Simulation summary

According to r2SCAN+rVV10, CrSiTeO8 (C2221) has a magnetic moment of 0.0 μB per atom.
At the r²SCAN level, Mg5Zn2O7 (Pmmn) shows a magnetic moment of 0.0 μB per atom.